Computed values

Formula, Symmetry, System, Functional, Formation energy per atom [eV/atom], expt.
Sc3S4, "I4/mmm, no. 139", -, r2SCAN, -2.2, -
ArEr9Ni18Al27, "P6/mmm, no. 191", no spin, r2SCAN, -0.6, -
InMg2AgSe4, "Cm, no. 8", -, HSE06, -1.0, -
Pt3Co2, "I4/mmm, no. 139", -, r2SCAN, -0.1, -
BaSr2GaO4F, I4/mcm, -, r2SCAN, -3.0, -
InAgLiF5, "C2/c, no. 15", -, r²SCAN+rVV10, -2.5, -
Zn12CdMg3S16, "I-43m, no. 217", -, r2SCAN, -1.1, -
ZnPtPr2, "P2_1/m, no. 11", -, r2SCAN, -0.8, -
VSe2I2, "C2/m, no. 12", -, r²SCAN+rVV10, -0.5, -
AlPd4Ni, "Cmmm, no. 65", -, r2SCAN, -0.4, -
HgBiSb, P3m1, -, r2SCAN, 0.0, -
WNbO5, "C2/c, no. 15", -, HSEsol, -2.4, -
Si3C, "P-4m2, no. 115", -, r2SCAN, 0.3, -
Sn2La9SrO18, "P-3, no. 147", -, HSE06, -3.1, -
TlPO4, Cmcm, -, r²SCAN+rVV10, -1.8, -
chromium arsenate, "Pnma, no. 62", -, r²SCAN+rVV10, -1.8, CrAsO4 (phase not stated): formation enthalpy = -1062.1 kJ/mol (298.15 K)
Rb3OI, "P6_3/mmc, no. 194", -, r²SCAN+rVV10, -1.4, -
O′3-Ni2Na3SbO6, -, -, r²SCAN+U, -1.7, -
TiPb3O5, "P2_1, no. 4", -, r²SCANh, -1.9, -
AuCsCl3, "Pm-3m, no. 221", -, r2SCAN, -1.2, -
Bi3O2S3, "I4/mmm, no. 139", -, r²SCAN+rVV10, -0.8, -
cubic strontium cobaltite, -, -, r2SCAN, -1.9, -
V6IrAs, Pm-3, -, r2SCAN, -0.5, -
V3TmO9, "C2/c, no. 15", -, r2SCAN, -2.8, -